{"formula": "nickel gallium germanide (NiGaGe)", "sg": "R-3m", "case": "(0001) face, sites: 2", "xc": "RPA, on RPBE's structures", "adsorption energy of CO in the random phase approximation [eV]": -0.45}
{"formula": "NiSi", "sg": "Cmcm", "case": "(010) surface, sites: 2", "xc": "RPA, on RPBE's structures", "adsorption energy of CO in the random phase approximation [eV]": -0.43}
{"formula": "ZrNbGa4", "sg": "C2/m", "case": "(001) surface, sites: 2", "xc": "RPA, on RPBE's structures", "adsorption energy of CO in the random phase approximation [eV]": -1.39}
{"formula": "Ru2Al2Si", "sg": "I4mm", "case": "(001) surface, sites: 2", "xc": "RPA, on RPBE's structures", "adsorption energy of CO in the random phase approximation [eV]": -0.49}